First-principles data

According to HSE06 on r2SCAN+rVV10 geometries, polar orthorhombic (Pca21) HfO₂ with Gd on 6.25% of the cation sites and compensating vacancies on 1.56% of the O sites ((001) film, -1% biaxial strain, Hf₃₀Gd₂O₆₃ SQS cell, homogeneous polarization switching via the tetragonal phase) (remark: not checked against measurements; the tetragonal structure is distorted) has a ΔE_sw (switching barrier) of 67.7 meV per formula unit.
According to DFT (LDA), polar orthorhombic (Pca21) HfO2 with Ba on 6.25% of the cation sites and compensating vacancies on 3.12% of the O sites ((111) film at +2% biaxial strain, one quasi-random Hf30Ba2O62 cell, uniform polarization reversal with oxygen crossing the cation planes, through Pbcm) (remark: not checked against measurements) has a ΔE_sw (switching barrier) of 149.1 meV per formula unit, a ΔE(reversed − initial), same dopant site occupancy of 8.1 meV per formula unit and a switched charge density along c divided by two (P_s) of 71.0 μC cm⁻².
At the HSE06 on r2SCAN+rVV10 geometries level, Be-Ge co-doped wurtzite GaN with 25% Be and 25% Ge on the cation sites (stress-free, single Ga₂₄Be₁₂Ge₁₂N₄₈ special quasirandom structure, collective polarization reversal through the hexagonal-BN-like intermediate) (remark: not checked against measurements) shows a ΔE_sw (switching barrier) of 461.0 meV per formula unit.
At the r2SCAN+rVV10 level, polar orthorhombic (Pca21) ZrO₂ with Nd on 6.25% of the cation sites and compensating vacancies on 1.56% of the O sites (Zr₃₀Nd₂O₆₃ SQS (one configuration), (001) film strained biaxially by 0%, collective polarization reversal, anions crossing the cation planes, Pbcm-mediated) (remark: not checked against measurements) shows a ΔE_sw (switching barrier) of 127.6 meV per formula unit, a ΔE(reversed − initial), same dopant site occupancy of 4.2 meV per formula unit and a switched charge density along c divided by two (P_s) of 65.8 μC cm⁻².